DFT results

## Cd-doped zinc-blende ZnS (8.33% of cations replaced), zero external stress, random alloy modelled by one Zn44Cd4S48 SQS
HSE06 on r2SCAN+rVV10 geometries results
remark: not checked against measurements
energy relative to the wurtzite phase: -2.8 meV per formula unit